First-principles data

Compound  Symmetry  Functional  Calculated bandgap [eV]
monoclinic V4NiS8  C2/m  HSE06  1.21
tetragonal CdCuNaGeS4  I-4  HSE06+D3  2.53
monoclinic HfNb8WC8H2  Cm  r2SCAN  0.00
Ba3Sb2O8  R-3m  r2SCAN  3.63